LDA predicts that Lu on the Nd site in LaNdH6 (space group R-3m) (substituted fraction x = 1/4) has a unit-cell edge length a of 3.758 angstrom, a lattice constant c of 18.45 angstrom, a ⟨dNN⟩ (dopant site, 8-fold coordination) of 2.172 angstrom and a relative change in volume per atom of -2.378 %.
GGA-PBEsol gives MoRh (space group P-6m2) a unit-cell edge length a of 2.744 angstrom, a lattice constant c of 4.389 angstrom, a density of 11.54 g/cm^3, an average distance from each atom to its closest neighbor of 2.707 angstrom and a shortest interatomic contact of 2.707 angstrom.
GGA-PBE predicts that Co3NiCu2 (space group C2/m) has a unit-cell edge length a of 4.364 angstrom, a lattice constant b of 7.539 angstrom, a lattice constant c of 4.330 angstrom, a density of 8.939 g/cm^3, an average distance from each atom to its closest neighbor of 2.482 angstrom and a conventional-cell β of 109.0 deg.
GGA-PBEsol predicts that Si on the Sb site in pyrargyrite Ag3SbS3 (space group R3c) (substituted fraction x = 1/4) has a unit-cell edge length a of 10.30 angstrom, a lattice constant c of 9.422 angstrom, a ⟨dNN⟩ (dopant site, 3-fold coordination) of 2.232 angstrom and a relative change in volume per atom of -3.019 %.